Compound, Space group, Functional, Result
Mo₂W₂PdPt₇, Pmm2, r2SCAN, mean distance from Pd to its 12 nearest neighbours 2.773 Å
Pd₂AuCu₂, Cmcm, r2SCAN, mean distance from Pd to its 12 nearest neighbours 2.730 Å
WPdAu₃, Cm, r2SCAN, mean distance from Pd to its 12 nearest neighbours 2.853 Å; mean distance from Au to its 12 nearest neighbours 2.862 Å
Fe₂Pd₃Ni₇, Cmmm, PBEsol, mean distance from Pd to its 12 nearest neighbours 2.572 Å
FeCo2NiPd, P-1, PBEsol, mean distance from Pd to its 12 nearest neighbours 2.566 Å
Mn₂FePtNi₆Pd₂, P1, r2SCAN, mean distance from Pd to its 12 nearest neighbours 2.614 Å
PdPt7Zn3, Cm, r2SCAN, mean distance from Pd to its 12 nearest neighbours 2.754 Å; mean distance from Pt to its 12 nearest neighbours 2.761 Å
Pd₃Pt₃AlIn, C2/m, r2SCAN, mean distance from Pd to its 12 nearest neighbours 2.790 Å; mean distance from Pt to its 12 nearest neighbours 2.790 Å
CoNi₅PdSb, I2₁2₁2₁, r2SCAN, mean distance from Pd to its 12 nearest neighbours 2.617 Å
Co2Pd3Mn4, C2/m, PBEsol, mean distance from Pd to its 12 nearest neighbours 2.670 Å
Co₂Pd₂Ni₅, C2/m, r2SCAN, mean distance from Pd to its 12 nearest neighbours 2.574 Å